Relaxed structures from a DFT study of the etch step HCl(g) → Cl (on 2 La) + H (on 1 OH) (HCl splitting its H-Cl bond, starting over La and O) on hydroxylated hexagonal La2O3(0001), with 10.0 OH per nm²

They can include metastable forms, forms that only their symmetry keeps from distorting, and reference structures, such as a clean host or a free molecule. Many lattices were held, and may come from another functional. Learned potentials proposed many of the starting structures, and made any amorphous part.

A slab (1 Cl, 13 H, 36 La and 60 O atoms), relaxed in r2SCAN+rVV10 with the first 45 atoms held:
110
Lattice="11.7859 0 0 -5.893 10.2069 0 0 0 27.5" pbc="T T F"
O 1.963 1.134 6
O 5.891 1.134 6
O 9.82 1.134 6
O -0.001 4.536 6
O 3.927 4.536 6
O 7.856 4.536 6
O -1.966 7.938 6
O 1.963 7.938 6
O 5.891 7.938 6
La -0.001 2.267 6.603
La 3.928 2.267 6.603
La 7.856 2.267 6.603
La -1.965 5.67 6.603
La 1.963 5.67 6.603
La 5.892 5.67 6.603
La -3.93 9.072 6.603
La -0.001 9.072 6.603
La 3.928 9.072 6.603
O 3.926 0 8.106
O 7.855 0 8.106
O 11.784 0 8.106
O 1.962 3.402 8.106
O 5.891 3.402 8.106
O 9.82 3.402 8.106
O -0.002 6.805 8.106
O 3.926 6.805 8.106
O 7.855 6.805 8.106
La 1.96 1.131 9.585
La 5.888 1.131 9.585
La 9.817 1.131 9.585
La -0.005 4.533 9.585
La 3.924 4.533 9.585
La 7.853 4.533 9.585
La -1.969 7.936 9.585
La 1.96 7.936 9.585
La 5.888 7.936 9.585
O -0.004 2.265 10.241
O 3.924 2.265 10.241
O 7.853 2.265 10.241
O -1.968 5.668 10.241
O 1.96 5.668 10.241
O 5.889 5.668 10.241
O -3.933 9.07 10.241
O -0.004 9.07 10.241
O 3.924 9.07 10.241
O 5.901 1.044 12.003
O 9.885 1.164 12.045
O 5.892 7.943 11.967
O 1.886 1.198 12.054
O 3.988 4.578 12.075
O 7.809 4.573 12.101
O -1.943 7.889 12.107
O 1.913 7.867 12.151
O -0.018 4.568 12.295
La -0.019 9.068 12.643
La 3.939 2.219 12.685
La 7.864 2.218 12.693
La 5.895 5.779 12.713
La -3.961 9.12 12.729
La 3.957 9.088 12.742
La -0.021 2.247 12.796
La 2.054 5.609 12.774
La -2.074 5.654 12.807
O 5.91 2.749 14.201
O -4.017 7.304 14.295
O 5.855 9.863 14.251
O 8.158 0.122 14.409
O 3.648 0.231 14.387
O 9.179 3.146 14.414
O 2.661 3.258 14.375
O 4.017 7.246 14.356
H 5.904 3.649 14.618
O -0.051 8.605 14.957
O 5.9 5.201 15.136
O -1.783 5.761 15.21
O 1.723 5.768 15.182
O 0.017 2.371 15.306
La 5.957 7.892 15.646
La 5.9 0.737 15.752
La 9.764 1.325 15.787
La 2.08 1.406 15.789
La 1.987 7.978 15.801
La 3.765 4.631 15.901
La 7.994 4.572 16.001
La -2.075 7.96 15.985
La -0.023 4.611 16.23
O 4.248 2.271 16.729
O 7.555 2.261 16.702
O -4.204 9.462 16.835
O 4.138 9.231 17.024
O 7.866 6.71 17.241
O -0.005 6.876 17.268
O -1.847 3.471 17.417
O 1.889 3.583 17.372
O 1.569 9.736 17.431
O 3.958 6.775 17.524
O -1.218 9.672 17.511
H 4.575 2.576 17.59
H 4.101 7.787 17.591
H 3.366 9.496 17.574
H 7.532 2.113 17.655
H -4.142 9.075 17.715
H 4.098 0.023 18.041
H 0.822 9.587 18.029
H 7.528 6.461 18.11
H -0.031 7.296 18.134
H 4.484 6.288 18.195
H 9.716 3.362 18.347
H 2.222 3.454 18.265
Cl 5.715 4.504 18.427

A slab (1 Cl, 13 H, 36 La and 60 O atoms), relaxed in r2SCAN+rVV10 with the first 45 atoms held:
110
Lattice="11.7859 0 0 -5.893 10.2069 0 0 0 27.5" pbc="T T F"
O 1.963 1.134 6
O 5.891 1.134 6
O 9.82 1.134 6
O -0.001 4.536 6
O 3.927 4.536 6
O 7.856 4.536 6
O -1.966 7.938 6
O 1.963 7.938 6
O 5.891 7.938 6
La -0.001 2.267 6.603
La 3.928 2.267 6.603
La 7.856 2.267 6.603
La -1.965 5.67 6.603
La 1.963 5.67 6.603
La 5.892 5.67 6.603
La -3.93 9.072 6.603
La -0.001 9.072 6.603
La 3.928 9.072 6.603
O 3.926 0 8.106
O 7.855 0 8.106
O 11.784 0 8.106
O 1.962 3.402 8.106
O 5.891 3.402 8.106
O 9.82 3.402 8.106
O -0.002 6.805 8.106
O 3.926 6.805 8.106
O 7.855 6.805 8.106
La 1.96 1.131 9.585
La 5.888 1.131 9.585
La 9.817 1.131 9.585
La -0.005 4.533 9.585
La 3.924 4.533 9.585
La 7.853 4.533 9.585
La -1.969 7.936 9.585
La 1.96 7.936 9.585
La 5.888 7.936 9.585
O -0.004 2.265 10.241
O 3.924 2.265 10.241
O 7.853 2.265 10.241
O -1.968 5.668 10.241
O 1.96 5.668 10.241
O 5.889 5.668 10.241
O -3.933 9.07 10.241
O -0.004 9.07 10.241
O 3.924 9.07 10.241
O 1.928 1.141 11.958
O 5.893 1.07 12.008
O 9.85 1.133 11.967
O 5.89 7.988 11.982
O -0.013 4.597 12.131
O -1.943 7.911 12.118
O 1.928 7.903 12.104
O 3.969 4.547 12.225
O 7.819 4.545 12.194
La 3.886 2.186 12.696
La 7.893 2.196 12.679
La 0.008 2.255 12.707
La 1.997 5.643 12.721
La -2.019 5.654 12.745
La -3.949 9.101 12.744
La -0.004 9.096 12.683
La 3.937 9.078 12.711
La 5.9 5.824 12.791
O 5.926 2.734 14.231
O 8.149 0.075 14.308
O 3.609 0.169 14.308
O -0.028 0.321 14.271
O 2.107 3.048 14.29
O 9.654 3.04 14.314
O -4.132 7.204 14.272
O 4.103 7.183 14.287
H 5.901 3.614 14.702
O -0.038 8.672 15.004
O -1.7 5.784 15.111
O 1.618 5.813 15.07
O 5.903 5.102 15.288
La 9.851 1.099 15.655
La 3.611 4.576 15.709
La 5.897 0.753 15.818
La 2.01 1.197 15.782
La 8.158 4.505 15.796
La 2.044 7.955 15.904
La 5.891 7.479 15.964
La -2.079 7.944 15.958
La -0.015 4.668 16.328
O 4.172 2.361 16.593
O -4.239 9.168 16.625
O 7.778 2.254 16.663
O 4.258 9.187 16.747
O -0.089 2.174 16.817
O 3.844 6.488 17.193
O 7.865 6.47 17.203
O 0.028 6.921 17.269
O -1.401 9.781 17.397
O 1.514 9.806 17.433
H 7.793 1.837 17.537
H 3.927 2.226 17.523
O 2.065 4.163 17.485
O -2.073 4.35 17.64
H -4.192 9.348 17.577
H 0.242 1.995 17.715
H 3.964 9.116 17.664
H 3.532 6.129 18.032
H 8.217 6.136 18.036
H 0.789 9.559 18.026
H -1.969 10.194 18.066
H 2.123 3.471 18.161
H -0.029 7.096 18.214
H -2.1 3.654 18.302
Cl 2.139 1.242 18.825

A slab (1 Cl, 13 H, 36 La and 60 O atoms), relaxed in r2SCAN+rVV10 with the first 45 atoms held:
110
Lattice="11.7859 0 0 -5.893 10.2069 0 0 0 27.5" pbc="T T F"
O 1.963 1.134 6
O 5.891 1.134 6
O 9.82 1.134 6
O -0.001 4.536 6
O 3.927 4.536 6
O 7.856 4.536 6
O -1.966 7.938 6
O 1.963 7.938 6
O 5.891 7.938 6
La -0.001 2.267 6.603
La 3.928 2.267 6.603
La 7.856 2.267 6.603
La -1.965 5.67 6.603
La 1.963 5.67 6.603
La 5.892 5.67 6.603
La -3.93 9.072 6.603
La -0.001 9.072 6.603
La 3.928 9.072 6.603
O 3.926 0 8.106
O 7.855 0 8.106
O 11.784 0 8.106
O 1.962 3.402 8.106
O 5.891 3.402 8.106
O 9.82 3.402 8.106
O -0.002 6.805 8.106
O 3.926 6.805 8.106
O 7.855 6.805 8.106
La 1.96 1.131 9.585
La 5.888 1.131 9.585
La 9.817 1.131 9.585
La -0.005 4.533 9.585
La 3.924 4.533 9.585
La 7.853 4.533 9.585
La -1.969 7.936 9.585
La 1.96 7.936 9.585
La 5.888 7.936 9.585
O -0.004 2.265 10.241
O 3.924 2.265 10.241
O 7.853 2.265 10.241
O -1.968 5.668 10.241
O 1.96 5.668 10.241
O 5.889 5.668 10.241
O -3.933 9.07 10.241
O -0.004 9.07 10.241
O 3.924 9.07 10.241
O 1.939 1.143 11.945
O 5.892 1.074 12.008
O 9.856 1.15 11.975
O 5.881 7.962 11.983
O -0.016 4.575 12.149
O -1.927 7.902 12.092
O 1.93 7.923 12.132
O 7.818 4.54 12.214
O 3.946 4.555 12.192
La 0.012 2.213 12.736
La 3.88 2.199 12.677
La 7.896 2.182 12.706
La -2.015 5.671 12.713
La 1.987 5.653 12.721
La -3.965 9.093 12.733
La -0.019 9.1 12.674
La 5.881 5.799 12.761
La 3.972 9.121 12.756
O 0.184 0.13 14.12
O 5.863 2.762 14.194
O 3.683 0.14 14.289
O 2.076 3.044 14.289
O -4.089 7.115 14.274
O 4.058 7.246 14.298
O 8.148 0.182 14.377
O 9.568 2.999 14.422
H 5.855 3.624 14.691
O 0.006 8.64 15.005
O -1.638 5.794 15.076
O 1.649 5.794 15.086
O 5.828 5.143 15.246
La 1.945 1.096 15.685
La 8.111 4.634 15.676
La 5.81 0.758 15.771
La 3.592 4.546 15.764
La 5.897 7.538 15.881
La 2.088 7.96 15.853
La 9.502 1.283 16.019
La -2.001 7.916 15.988
La -0.011 4.6 16.257
O -0.058 2.088 16.647
O 4.05 2.298 16.585
O 7.353 2.493 16.653
O -4.143 9.09 16.669
O 4.354 9.279 16.659
O 7.863 6.39 17.247
O 3.861 6.552 17.186
O -0.03 6.84 17.28
O 1.724 9.951 17.304
O -2.102 3.85 17.418
H 3.784 2.133 17.506
O 2.015 4.199 17.543
O -1.285 9.743 17.453
H 0.189 1.955 17.58
H 7.421 2.462 17.614
H 4.064 9.116 17.565
H -4.136 9.388 17.595
H 3.569 6.225 18.045
H 1.129 9.865 18.06
H -1.908 10.152 18.072
H 2.065 3.47 18.18
H 7.919 6.509 18.199
H 0.005 7.077 18.212
H -2.336 4.053 18.328
Cl 2.085 1.164 18.793
